Q: What does r2SCAN molecular dynamics give for one impact of a neutral 25 eV Ar atom on bare monoclinic HfO2(-111) (incident at 30° from the normal, on a line that passes 1.97 Å from O 1.0 Å below the top and 0.48 Å from Hf 1.5 Å below the top, slab at 0 K, depths below the host's highest atom, negative above it) (remark: one trajectory, not a mean)?
A: The gain in potential energy (at 1.2 fs) is -0.02 eV, the gain in potential energy (at 7.1 fs) is -0.02 eV, the gain in potential energy (at 13 fs) is 0.02 eV, the gain in potential energy (at 18.9 fs) is 0.23 eV, the gain in potential energy (at 24.9 fs) is 0.99 eV and the gain in potential energy (at 30.9 fs) is 4.79 eV.

Task: estimate the r2SCAN molecular dynamics result for one impact of a neutral 50 eV Ar atom on restructured amorphous Si₃N₄ with fluorine and NH (incident at 75° from the normal, on a line that passes 1.95 Å from F 0.4 Å below the top and 1.99 Å from H 0.7 Å above the top, slab at 0 K, depths below the host's highest atom, negative above it) (remark: one trajectory, not a mean; a learned potential made the glass).
Answer: gain in potential energy (at 25.9 fs) 0.00 eV, gain in potential energy (at 30.1 fs) 0.03 eV, gain in potential energy (at 55.5 fs) 0.22 eV, gain in potential energy (at 76.8 fs) 7.22 eV, gain in potential energy (at 100.2 fs) 4.47 eV and gain in potential energy (at 127.9 fs) 5.64 eV